At the PBEsol on r2SCAN geometries level, La on Ir's site in IrAl (Pm-3m) (remark: not checked against measurements; may not be converged with the cell's size) shows a solution energy of La relative to bulk La and bulk Ir of 5.92 eV.

According to PBEsol on r2SCAN geometries, the Nb_Si defect in molybdenum disilicide (I4/mmm) (rich limits from the elemental reference phases or the onset of spontaneous vacancy formation, neglecting secondary compound phases) (remark: not checked against measurements; may not be converged with the cell's size) has a defect formation energy of dissolved Nb, Mo-rich chemical potentials, bulk Nb reference of 1.80 eV and a defect formation energy of dissolved Nb, Si-rich chemical potentials, bulk Nb reference of 2.70 eV.

According to r2SCAN+rVV10, one N2 molecule in glassy Y2Si2O7 (lowest-energy interstitial site of one cell, centre 2.23 Å from the nearest pristine host atom, shortest contact with the host N···O 2.57 Å) (remark: not checked against measurements; a learned potential made the glass; bonds of the glass change) has an energy of solution from the gas phase (negative if energetically favourable) of 0.27 eV and a zero-point correction to the dissolution energy of 0.07 eV.

At the DFT-r2SCAN level, the K_Ta defect in tantalum mononitride (P-62m) (lowest-energy inequivalent site) (remark: not checked against measurements; may not be converged with the cell's size) shows a solution energy of K relative to bulk K and bulk Ta of 5.27 eV.

According to RPBE on rescaled r2SCAN geometries, P trapped at a vacancy of Si in TiSi (Pnma) (P next to 2 Si and 7 Ti, including the vacancy's formation, P taken from PH3 with release of H2, removed Si referred to the pure element) (remark: not checked against measurements) has an E_sol (no ZPE) of -0.22 eV and a dissolution energy with r2SCAN zero-point correction of -0.39 eV.

According to r2SCAN+rVV10 on r2SCAN geometries, an extra Sn atom in phosphosilicate glass with one P to eight Si (defect charge +2, E_F at mid-gap, mean over cells (lowest-energy site in each)) (remark: not checked against measurements; the glass is a bond-switching model) has an E_sol (ref. bulk Sn) of 1.99 eV and an insertion energy relative to an isolated Sn atom of -1.39 eV.

According to DFT-r2SCAN, the Pd_Al defect in vanadium aluminum carbide (P6_3/mmc) (remark: not checked against measurements) has a solution energy of Pd relative to bulk Pd and bulk Al of 0.29 eV.

At the r2SCAN+rVV10 level, one triplet O2 molecule in glassy MgSiO3 (site of lowest insertion energy in one supercell, nearest atom of the unperturbed glass 2.33 Å from its center, tightest contact O–O 2.63 Å) (remark: not checked against measurements; a learned potential made the glass; the search can miss sites where the gas takes an electron or reacts) shows an energy of solution from the gas phase (negative if energetically favourable) of 0.10 eV and a zero-point correction to the dissolution energy of 0.05 eV.

According to optB86b-vdW on r2SCAN geometries, the Cr_Ru defect in ruthenium monosilicide (Pm-3m) (rich limits from the elemental reference phases or the onset of spontaneous vacancy formation, neglecting secondary compound phases) (remark: not checked against measurements; may not be converged with the cell's size) has a defect formation energy of dissolved Cr, Ru-rich chemical potentials, bulk Cr reference of 0.19 eV and a defect formation energy of dissolved Cr, Si-rich chemical potentials, bulk Cr reference of -0.41 eV.

According to r2SCAN+rVV10 on rescaled r2SCAN geometries, Ar trapped at a vacancy of Ti in TiSi2 (Cmcm) (Ar next to 10 Si and 2 Ti, including the vacancy's formation, Ar taken from Ar gas, removed Ti referred to the pure element) (remark: not checked against measurements) has an E_sol (no ZPE) of 9.44 eV and a dissolution energy with r2SCAN zero-point correction of 9.49 eV.

According to PBEsol on r2SCAN geometries, the Ir_Zr defect in zirconium diboride (P6/mmm) (remark: not checked against measurements; may not be converged with the cell's size) has a solution energy of Ir relative to bulk Ir and bulk Zr of 5.49 eV.

According to PBEsol on r2SCAN geometries, the Li_Ni defect in dinickel silicide (Pnma) (lowest-energy inequivalent site) (remark: not checked against measurements) has a solution energy of Li relative to bulk Li and bulk Ni of 0.45 eV.

At the r2SCAN+rVV10 on r2SCAN geometries level, an extra Ge atom in organosilicate glass (SiCOH) with CH2 as a quarter of its bridges (charge +1, Fermi level at mid-gap, mean over cells' lowest sites) (remark: not checked against measurements; the glass is a bond-switching model) shows an E_sol (ref. bulk Ge) of 3.24 eV and an insertion energy relative to an isolated Ge atom of -0.82 eV.

At the optB86b-vdW on r2SCAN geometries level, the Ti_Al defect in Mo3Al (Pm-3n) (rich limits from the elemental reference phases or the onset of spontaneous vacancy formation, neglecting secondary compound phases) (remark: not checked against measurements) shows a defect formation energy of dissolved Ti, Mo-rich chemical potentials, bulk Ti reference of -0.14 eV and a defect formation energy of dissolved Ti, Al-rich chemical potentials, bulk Ti reference of 0.78 eV.

According to PBEsol on r2SCAN geometries, a-SiO2 (low density) containing one interstitial Mo atom (defect charge +1, E_F at mid-gap, mean over cells (lowest-energy site in each)) (remark: not checked against measurements; the glass is a bond-switching model) has an E_sol (ref. bulk Mo) of 5.60 eV and an insertion energy relative to an isolated Mo atom of -1.51 eV.

At the DD-PBE0 on r2SCAN geometries level, a single Co interstitial in silicon-rich amorphous SiN:H with 13% H content (defect charge +2, E_F at mid-gap, mean over cells (lowest-energy site in each)) (remark: not checked against measurements; the glass is a bond-switching model; charge or spin leaves the guest in some cells; the glass settled further in some cells; this method may prefer other sites) shows an insertion energy relative to an isolated Co atom of -0.59 eV.